Q: What does r²SCAN ΔSCF on r²SCAN+rVV10 geometries give for an N atom (in C8H26N4Zr; bonded to 2 C and Zr; one of 2 alike) of reacted Zr(NMe2)4 (turned into C8H26N4Zr (with H2 from the slab, on O)) on (101) face of alpha-cristobalite SiO2 carrying 4.9 hydroxyls per square nanometre as single silanols (surface coverage 0.61 nm⁻²) (remark: not checked against measurements; other products may be lower)?
A: The nitrogen 1s binding energy minus that of nitrogen bonded to 2 carbon atoms and one zirconium atom in gaseous Zr(NMe2)4 is 0.57 eV, the initial-state effect on the N 1s XPS shift from N bound to 2 C and Zr in the free Zr(NMe2)4 molecule is 1.12 eV and the final-state (screening) part of the N 1s shift (relative to N bonded to 2 C and Zr in gaseous Zr(NMe2)4) is -0.55 eV.

Task: estimate the r2SCAN meta-GGA result for fcc-Cu Σ9(114) GB (symmetric tilt, [1-10] axis) (remark: this method missed its lab check; a lower structure may exist).
Answer: interfacial energy of the grain boundary 0.664 J/m^2 and excess volume per unit area 0.12 Å

Q: What does HSE06 hybrid DFT give for an O vacancy with 2 N in place of 2 O beside it near the interface of amorphous HfO2 on amorphous InGaZn4O7 (0.2 Å into the amorphous HfO2 from interface 1) (remark: one site in one model; the defect moves or rebonds away from this site; this method missed its lab check)?
A: The isotropic HFCC (14N) of the atom with the largest spin population, charge state +3 is 19.6 MHz.

Task: estimate the ωB97M-V//PBE0-D3(BJ) result for the gas-phase reaction TeH(OEt) → Te + EtOH (remark: not checked against measurements; the products need a change of spin).
Answer: ΔH^‡(298 K), single step 160.9 kJ/mol, ΔG^‡ for one step at 298 K, 1 bar 163 kJ/mol, ΔG^‡ for one step at 500 K, 1 bar 165 kJ/mol and ΔG^‡ for one step at 700 K, 1 bar 166 kJ/mol

Q: What does ωB97X-D3(BJ) give for gaseous Si(NH2)4⁺ (doublet, cation of: tetraaminosilane)?
A: The zero-point vibrational energy is 2.867 eV.

Task: estimate the B2GP-PLYP-D3(BJ)//ωB97X-D3(BJ) result for the reaction GeHBr3(g) → GeHBr2(g) + Br(g) (remark: not checked against measurements).
Answer: bond dissociation energy D_0 3.28 eV

Task: estimate the ωB97X-D3(BJ) result for gaseous MgClBr⁺ (doublet, cation of: bromochloromagnesium).
Answer: magnesium–chlorine distance 2.199 Å, magnesium–bromine distance 2.387 Å and Br–Mg–Cl valence angle 78 °

Q: What does rev-vdW-DF2//r²SCAN+rVV10 give for an inhibitor layer of ethanol (bound by EtOH → C2H5O* + ½ H2) on bare Ru(0001) slab (simulation cell cross-section 1.57 nm²) (remark: r2SCAN+rVV10 missed its lab check on layers' densities and losses)?
A: The saturated surface coverage, with filling stopped when sites run out or the energy gain per further molecule is more than 0.7 eV below that of the first is 5.7 molecules per nm².

Task: estimate the HSE06-D3(BJ)//r²SCAN+rVV10 result for the etch step (*Ge)2(*GeF)GeF → (*Ge)2GeF2 + *Ge (F moving from its neighbour; once the site has reacted with 1 F2) on bare Ge(100) slab with p(2×2) buckled dimer rows (1.28 nm^2 surface supercell) (remark: r2SCAN+rVV10 missed its lab check on barriers).
Answer: kinetic barrier 1.50 eV and reverse reaction barrier 0.36 eV

Q: What does r²SCAN-D4//ωB97X-D3(BJ) give for the gas-phase dissociative electron attachment e⁻ + InMeBr → InBr + CH3⁻ (remark: not checked against measurements)?
A: The thermochemical threshold E_th(0 K) is 0.73 eV.

Q: What does HSE06 hybrid DFT give for oxygen vacancy with incorporated fluorine near the interface between amorphous SiO2 and the amorphous InGaZnO4 beneath it (within non-crystalline InGaZnO4, 0.7 Å from interface no. 2) (remark: one site in one model)?
A: The net magnetic moment (spin only) in charge state +1 is 0.00 Bohr magnetons, the distance from the F atom to its nearest bonded neighbor, Si, in the +1 charge state is 1.708 Å and the intrinsic atomic orbital charge, F atom, q = +1 is -0.52 e.

Q: What does r²SCAN+rVV10 give for the etch step (*Si)SiH2Cl + HCl(g) → *SiH + SiH2Cl2(g) (HCl breaking the last Si-Si back bond) on Si(111) with a monolayer of H (one on each outermost Si atom) (supercell cross-section 1.15 nm²) (remark: this method missed its lab check on barriers)?
A: The activation barrier relative to the adsorbed reactants is 1.46 eV, the ΔE‡ measured from the separated reactants is 1.25 eV and the reverse activation energy relative to the adsorbed products is 2.09 eV.